Ga3Co4Fe in #166, -3% (0001) biaxial strain, out-of-plane dimension fixed; r²SCAN; magnetization M: 0.7 μB per atom